Crystal & Space group & Case & Theory & Result \\
\hline
Zr$_7$Re(P$_2$O$_7$)$_8$ & No. 2 & - & PBE0 & formation energy -2.70 eV/atom \\
D022 NbPd$_3$ & - & - & PBEsol & shear modulus μ 95 GPa; Young's modulus 250 GPa \\
Sc2Mg4C & R-3m & - & r²SCAN & bulk elastic modulus 52 GPa \\
CsSmSiS4 & P212121 & (001) surface & r2SCAN+rVV10 & surface formation energy 0.25 J/m2 \\
Nb$_2$Co$_3$Ga & No. 194 & (0001) face & r²SCAN & oxygen adsorption energy calculated with the r²SCAN functional -1.081 eV \\
Sc$_4$ZrN$_5$ & No. 71 & Li interstitial defect & r²SCAN & E$_{bind}$ (single Li interstitial) -3.09 eV; voltage for inserting one lithium atom -3.09 V; volume change on inserting one Li atom 6.6 Å3; change in total magnetic moment of the cell on adding one Li atom 0.00 Bohr magnetons \\
Nb$_6$RhPd & No. 200 & (321) face & r²SCAN & surface formation energy 2.59 J/m2 \\
Ni$_2$Ir & No. 71 & (031) face & r2SCAN+rVV10 & electron work function 5.23 eV \\